Simulation summary

Task: estimate the r2SCAN+rVV10 result for tetrakis(dimethylamido)hafnium adsorbed on a full inhibitor layer of 3-hexyne (bound by hexyne → C6H9* + ½ H2; 3.2 per nm²), less one molecule per cell, on bare cubic-phase TaN(100) with a distortion (1.54 nm² supercell) (remark: the ideal slab's distortion is peculiar to this cell).
Answer: shortest distance from the molecule's H to the surface's Ta 2.28 Å, height of the precursor's Hf above the undisturbed layer's top heavy atom 0.8 Å and net Bader charge of the adsorbed molecule 0.04 e